We ran r2SCAN+rVV10 on trimethylaluminium adsorbed on a full inhibitor layer of acetic acid (bound by AcOH + OH* → C2H3O2* + H2O; 5.4 per nm²), less one molecule per cell, on amorphous Al2O3 film surface with an areal OH density of 7.2/nm² (1.11 nm² of surface per supercell) (remark: one patch of a glass that a learned potential made; the reference layer relaxed to a lower form; the slab has a lower form) and found that its shortest aluminum–oxygen distance, from the molecule to an inhibitor is 1.93 Å, its z-position of the precursor Al relative to the top heavy atom of the undisturbed layer is -0.5 Å and its Bader net charge of the adsorbate is 0.02 e. When trimethylaluminium adsorbed on a full inhibitor layer of acetic acid (bound by AcOH → C2H3O2* + ½ H2; 7.4 per nm²) on clean (110) facet of W (1.48 nm² of surface per supercell) is calculated with r2SCAN+rVV10, the shortest aluminum–oxygen distance, from the molecule to an inhibitor is 1.94 Å, the z-position of the precursor Al relative to the top heavy atom of the undisturbed layer is 2.1 Å and the Bader net charge of the adsorbate is 0.02 e.